Calculated properties

formula; space group; method; remark; ΔE_mix vs. R-3 BaSnO3 and R-3 BaPbO3 [meV/atom]
Ba2SnPbO6; No. 146; hybrid DFT (HSE06); doubtful: it includes the strain energy of another functional's geometry; 1.684